## TiCrB4 (P6/mmm)
DFT (r2SCAN) results
bulk modulus: 247 GPa

## Zr5MoZn4 (P4/mmm)
DFT (r2SCAN) results
bulk modulus: 118 GPa